Q: What does r2SCAN on r2SCAN+rVV10 geometries give for intact adsorbed benzaldehyde on hydroxylated α-Al2O3(0001), with 15.3 bridging OH per nm² (coverage 0.73 per nm²)?
A: The change in vacuum level on adsorption (after minus before) is 0.05 eV.

Task: estimate the r2SCAN+rVV10 result for antipolar orthorhombic (Pbca) HfO<sub>2</sub> doped with 6.25 cat.% Y, charge-compensated by oxygen vacancies on 1.56% of the O sites (in-plane lattice fixed to the polar phase's (001) plane at -3% biaxial strain, most stable orientation of this phase, one Hf<sub>30</sub>Y<sub>2</sub>O<sub>63</sub> special quasirandom structure).
Answer: ECN of Y 6.9, mean bond distance of Y to its bonded neighbours 2.274 Å, ECN of Hf 6.6, mean bond distance of Hf to its bonded neighbours 2.120 Å, ECN of O 3.4 and mean bond distance of O to its bonded neighbours 2.124 Å

Q: What does rev-vdW-DF2 on r2SCAN+rVV10 geometries give for the reaction Sn-O + H2O → Sn-OH + H-O of one molecule with one Sn-O bond in SnO<sub>2</sub> with an amorphous structure (minimum encountered when sampling such bonds) (remark: the same calculation in r2SCAN+rVV10 missed its lab check on reaction energies; a learned potential made the glass; the search is unsure in glasses with a metal; the attacked bond doesn't fully break)?
A: The reaction energy relative to the gas-phase molecule and the pristine glass (negative = exothermic) is -1.15 eV.

Q: What does harmonic transition-state theory on RPBE//rev-vdW-DF2 give for the reaction Al(CH<sub>3</sub>)<sub>2</sub>* → Al(CH<sub>3</sub>)* + CH<sub>3</sub>* on Al-terminated D0₂₃-ZrAl<sub>3</sub>(110)?
A: The 200 °C forward rate constant, log10(k/s⁻¹) is 12.7, the 300 °C forward rate constant, log10(k/s⁻¹) is 12.7, the 400 °C forward rate constant, log10(k/s⁻¹) is 12.7 and the log10 of the site-normalized backward rate constant in s⁻¹ at unit coverages, 300 °C is 9.8.

Task: estimate the HSE06 ΔSCF on r2SCAN+rVV10 geometries result for a C atom (in CH3AlClO3; bonded to 2 H, O and Al) of the adsorbed product of the step O-AlMeCl* + O3 → O-AlCl(CH2-OOOH)* (earlier: AlMe2Cl monomer binds at O-H and loses Me as CH4) on α-cristobalite SiO<sub>2</sub>(101) with 4.9 Q³ silanols/nm² (surface concentration Γ = 0.61 nm⁻²) (remark: not checked against measurements; the product may have lower forms).
Answer: C 1s BE shift from the vapor-phase Me2AlCl value for C with bonds to 3 H and Al 1.19 eV

Task: estimate the r2SCAN result for an In atom (bonded to 7 O; to 6 O without the defect; 3.71 Å from the defect) at an O vacancy holding one H (charge -1; as H on metal; the missing O was bonded to 1 Ga and 3 Zn; nearest metals Ga at 1.8 Å, Zn at 1.9 Å, Zn at 2.5 Å, Zn at 2.9 Å and Zn at 3.3 Å) in amorphous In-Ga-Zn-O (In:Ga:Zn = 2:1:3) (remark: not checked against measurements; a learned potential made the glass; it may ionize in a larger cell; metals trap two of the electrons, and in HSE06 such forms are almost never as stable as charge +1; without the cell's charged background, about 0.2 eV higher per unit of positive charge; with the core hole its sign may differ).
Answer: In 1s BE shift (initial state only) vs. mean In BE of the defect-free film 0.09 eV and defect-induced initial-state shift in the In 1s binding energy of the same atom -0.10 eV

Q: What does PBEsol give for the band of the bend of OH bonded to two Hf (mixed with the bend of SiH bonded to Hf and two O; the 2nd highest in wavenumber of 4 such; one mode per cell) at the reacting site after the step O-H* + SiH3(NSi2H6) → O-SiH3* + disilazane on hydroxylated m-HfO<sub>2</sub>(-111) surface (OH coverage: 2.3 nm⁻² terminal, 2.3 nm⁻² bridging) (A<sub>cell</sub> = 1.3 nm²) (remark: such values missed their lab check in r2SCAN+rVV10; the product may have lower forms)?
A: The harmonic wavenumber is 925 cm^-1.

Task: estimate the RPBE on rescaled r2SCAN geometries result for an isolated 2.43 nm thick (010) slab of HfSi<sub>2</sub> (Cmcm) ([001] transport at 300 K, 16 atomic layers, two Si-terminated surfaces with an as-cut outer Si–Hf interlayer distance of 2.10 Å) (remark: not checked against measurements).
Answer: width-normalized ballistic conductance 14.1 G₀/nm, Sharvin conductance per unit area 0.445 ×10¹⁵ S/m², ballistic conductance per unit area normalised by its bulk value 1.04 and conductivity ratio σ/σ<sub>bulk</sub> assuming equal, constant relaxation times 0.977